First-principles data

NbVC (P3m1) | GGA-PBEsol (remark: doubtful: it includes the strain energy of another functional's geometry) | E_form -0.48 eV/atom
FePdB2 (Amm2), ε_biax = +1.2% in the (001) plane | GGA-PBE | total magnetic moment per atom 0.37 μB per atom
HgZnBr4, free-standing 2D crystal | GGA-PBEsol | a-axis lattice constant 3.858 angstrom | unit-cell parameter b 6.769 angstrom | avg. NN distance r_NN 2.645 angstrom | thickness between the outermost atoms 3.100 angstrom
MgZnSn2O6 (R3) | MACE-MPA-0+D3(BJ) (machine-learned potential) | cell volume per atom 11.5 Å³/atom
Ge3As4 (P63) | r²SCAN | E_form 0.18 eV/atom
PbMg2Se3 (P-3m1) | GGA-PBEsol | E_form -0.99 eV/atom
Zn5Se2Te3 (I-4m2) | mBJ | electron band mass 0.18 m0
SrRuO3 (Cmcm) | MS2 (remark: doubtful: it includes the strain energy of another functional's geometry) | E_form -1.92 eV/atom